At the r²SCAN level, In2Se(001) (space group Cmcm) (9.0 Å film) shows a vacuum work function of 3.95 eV.
According to r²SCAN, Ni2DyGe2(100) (space group I4/mmm) (4.0 Å film) has a vacuum work function of 4.23 eV.
At the r²SCAN+SOC level, PdTiSi(10-10) (space group P-62m) (14.7 Å film) shows a vacuum work function of 4.43 eV.
At the r²SCAN+SOC level, the (11-20) surface of NiAs-type TiSe (space group P63/mmc) (10.1 Å film) shows a vacuum work function of 3.84 eV.
According to GGA-PBEsol, the (001) surface of NbFeGe (space group Pnma) (10.5 Å film) (remark: doubtful) has a vacuum work function of 4.10 eV.
At the HSE level, CoFe2(10-10) (space group P-3m1) (13.7 Å film) shows a vacuum work function of 4.20 eV.
According to vdW-DF3-opt2, an isolated sheet of NbZrHf2S8 (space group Pm) (2 layers) has a vacuum work function of 5.67 eV.
At the N12 level, MoTa2Si2(100) (space group P4/mbm) (13.1 Å film) shows a vacuum work function of 4.26 eV.
According to r²SCAN+SOC, GaCu7Si2(100) (space group I4/mmm) (4.0 Å film) (remark: doubtful) has a vacuum work function of 4.62 eV.
According to GGA-PBEsol, In2Ir(101) (space group I4/mcm) (4.3 Å film) has a vacuum work function of 4.16 eV.
At the r²SCAN level, Al2CuTi3(001) (space group P2/m) (6.8 Å film) shows a vacuum work function of 4.24 eV.
According to vdW-DF2, a (100)-oriented slab of HfGe2BiO8 (about 10 Å thick, with Se for the outermost O) has a vacuum work function of 6.01 eV.
At the GGA-PBEsol level, PdLaMg2(100) (space group Cmcm) (10.7 Å film) shows a vacuum work function of 3.28 eV.
According to rMS-RPBEl, a (010)-oriented slab of PbS2 (about 10 Å thick, with Mn for the outermost Pb) has a vacuum work function of 4.63 eV.
According to GGA-PBEsol, the (11-20) surface of Ti2RhN (space group R-3m) (8.7 Å film) has a vacuum work function of 3.60 eV.
According to SOGGA, a (10-11)-oriented slab of Ga3Ba (about 7 Å thick, with Al for the outermost Ga) has a vacuum work function of 3.54 eV.